GaGe3C3N (Pm) by HSE06+BSE -> refractive index n at 589 nm with electron-hole interaction 2.828
Sr3CaSn2O8 (Amm2) by HSE06+BSE -> refractive index n at 589 nm with electron-hole interaction 2.034
BaSiO3 (barium metasilicate) (R-3m) by HSE06+BSE -> refractive index n at 589 nm with electron-hole interaction 1.997 [experiment: BaSiO3 (P212121): refractive index = 1.67]
cubic calcium fluoride by HSE06+BSE -> refractive index n at 589 nm with electron-hole interaction 1.562 [experiment: refractive index = 1.43 (mean index)]
CaMg3F8 (Pm-3m) by HSE06+BSE -> refractive index n at 589 nm with electron-hole interaction 1.520
K2NiF4-type dicalcium silicate by HSE06+BSE -> refractive index n at 589 nm with electron-hole interaction 1.944 [experiment: Ca2SiO4 (β (larnite), P21/c): refractive index = 1.715 (at 589 nm)]
ordered Mg0.5Cd0.5S (P-4m2) by HSE06+BSE -> refractive index n at 589 nm with electron-hole interaction 2.453
Pb3Sc4O9 (R-3m) by HSE06+BSE -> refractive index n at 589 nm with electron-hole interaction 2.588
Ca3MgO4 (Cmmm) by HSE06+BSE -> refractive index n at 589 nm with electron-hole interaction 1.919
SrZnO2 (strontium zinc oxide) (Cmcm) by HSE06+BSE -> refractive index n at 589 nm with electron-hole interaction 2.064
SbH4I (P4/nmm) by HSE06+BSE -> refractive index n at 589 nm with electron-hole interaction 2.501
Sr6HfO8 (Fm-3m) by HSE06+BSE -> refractive index n at 589 nm with electron-hole interaction 1.977